First-principles data

MACE-MPA-0 (machine-learned potential) run on InGa3AlAs5 (Imm2), Imm2 order with 20% unlike pairs finished: energy per atom referenced to the Imm2-ordered phase with 40% unlike pairs = 0.280 meV atom⁻¹